Computed values

Calculations on Mg4Sc5Ni (P4/mmm) (+2% uniaxial strain along [001], other dimensions held) with DFT (r2SCAN) yield a density of states within about 0.2 eV of the Fermi energy of 0.858 states/eV per atom, an energy relative to the unstrained structure of 1.911 meV/atom and a uniaxial stress (+ tensile, − compressive) of 1.375 GPa.

Calculations on FeO6Sc2V (No. 146) with MACE-MPA-0 (machine-learned potential) yield a C44 of 66.18 GPa, an isotropic Poisson ratio (VRH) of 0.327, a vL (polycrystal) of 7.655 km s⁻¹, a transverse acoustic velocity vT in polycrystalline form of 3.882 km s⁻¹ and a Debye temperature from elastic wave velocities of 576.5 K.

With DFT (LDA), we obtain for Ni3Sc2 (No. 64) a cell volume per atom of 14.1 Å3/atom.

Calculations on F3KPb (No. 221) with hybrid DFT (HSE06) yield a calculated smallest direct gap of 3.822 eV.

Calculations on Ne (No. 225) (at 4 GPa) with mTASK (remark: doubtful) yield an orientationally averaged effective hole mass (harmonic average) of 4.745 m_e.

Calculations on C3Ta2Zr2 (No. 12) with MACE-MPA-0 (machine-learned potential) yield an isotropic shear modulus μ (Hill approximation) of 128.4 GPa, a modulus of elasticity (Hill average) of 323.2 GPa, an isotropic Poisson ratio (VRH) of 0.259, a vL (polycrystal) of 6.212 km s⁻¹, a transverse acoustic velocity vT in polycrystalline form of 3.543 km s⁻¹ and a Debye temperature from elastic wave velocities of 492.8 K.

Calculations on Pb7SiSn2 (No. 8) (at 2 GPa) with MACE-MPA-0 (machine-learned potential) yield a cell volume per atom of 36.2 Å3/atom.

With r2SCAN+rVV10, we obtain for Sn2MoS2Se4 (P3m1) a crystallographic density Dx of 5.602 g/cm^3, a mean nearest-neighbour distance of 2.635 Å, a lattice parameter along the a axis of 3.563 Å, a unit-cell parameter c of 19.23 Å and a Sn-site bond length averaged over the 6 nearest neighbours of 2.697 Å.

Calculations on Ag4SrZn (No. 187) (+1% biaxial strain in the (0001) plane) with r2SCAN+SOC yield a cell volume per atom of 21.3 Å3/atom.

With DFT (LDA), we obtain for Cl4Li2Mg (No. 65) (on the lattice of Li2MgBr4) a calculated smallest direct gap of 5.327 eV.

Calculations on AsGa2In2Sb3 (No. 166) (-2.25% uniaxial strain along [0001]) with DFT (LDA) (remark: doubtful) yield a density of states within about 0.2 eV of the Fermi energy of 0.598 states/eV per atom.

With hybrid DFT (HSE06), we obtain for Ta4Ir5P5 (I-4) (remark: doubtful) a CBM effective mass of 0.44 m_e.

With hybrid DFT (HSE06), we obtain for Al8As5PSb2 (No. 160) (-0.5% biaxial strain in the (11-20) plane) a unit-cell parameter c of 79.74 Å, a crystallographic density Dx of 3.755 g/cm^3, a mean nearest-neighbour distance of 2.458 Å, a shortest bond length from As to its first coordination sphere of 2.447 Å, a largest As–ligand distance in the first coordination shell of 2.482 Å and a perpendicular strain ε⊥ along the (11-20) normal of 0.305 %.

With DFT (r2SCAN), we obtain for Au2Ni (No. 12) (remark: doubtful) an E_form of 0.08 eV atom⁻¹.

With DFT (r2SCAN), we obtain for Ag3Cu5 (No. 10) (remark: doubtful: the k-mesh, or the interpolation on it, may be too coarse) a density of states within about 0.2 eV of the Fermi energy of 0.281 states/eV per atom.

With DFT (LDA), we obtain for Sn2Sb2O7 (C2/m) an E_form of -1.51 eV atom⁻¹.

Calculations on SrMnIn3 (Pm-3m) with DFT (r2SCAN) yield an isotropic shear modulus μ (Hill approximation) of 23.52 GPa, a modulus of elasticity (Hill average) of 59.74 GPa, a maximum spin magnetic moment on a single atom of 3.158 Bohr magnetons, an isotropic Poisson ratio (VRH) of 0.270, a vL (polycrystal) of 3.547 km s⁻¹ and a transverse acoustic velocity vT in polycrystalline form of 1.990 km s⁻¹.

Calculations on BaO6Ta2 (No. 12) with DFT (PBEsol) yield an E_form of -3.04 eV atom⁻¹.

With hybrid DFT (HSE06), we obtain for BeCd5O6 (No. 156) a crystallographic density Dx of 6.152 g/cm^3, a mean nearest-neighbour distance of 2.056 Å, a lattice parameter along the a axis of 3.484 Å, a unit-cell parameter c of 17.13 Å and an average distance from the O site to its first coordination shell of 2.136 Å.

Calculations on SSc (No. 194) with r2SCAN+rVV10 yield a density of states within about 0.2 eV of the Fermi energy of 0.530 states/eV per atom, a Fermi velocity averaged over the Fermi surface of 4.400 10⁵ m/s, an isotropic shear modulus μ (Hill approximation) of 70.59 GPa, a modulus of elasticity (Hill average) of 173.8 GPa, a C11 of 175.8 GPa and a C12 of 52.46 GPa.

With hybrid DFT (HSE06), we obtain for CaIrLaZn (No. 38) a cell volume per atom of 24.9 Å3/atom.

Calculations on Cu2SnTe3 (Imm2) (+1% biaxial strain in the (010) plane) with HISS yield an energy relative to the unstrained structure of 1.836 meV/atom and a half-trace of the in-plane stress tensor (compression negative) of 1.004 GPa.

With DFT (PBEsol), we obtain for OSe3Te (No. 1) (at 2 GPa) a largest O–ligand distance in the first coordination shell of 2.091 Å and a volume change of -7.796 %.

With DFT (PBEsol), we obtain for IrLiS2 (No. 164) a bulk modulus of 80 GPa.